{"compound": "Bi₂SnO₅", "space_group": "Cmc2₁", "method": "r²SCAN", "E_form [eV atom⁻¹]": -1.4}
{"compound": "Ga₂S₂Te(010) surface", "space_group": "Cc", "system": "10.4 Å thin film", "method": "GGA-PBEsol", "electron affinity [eV]": 4.5}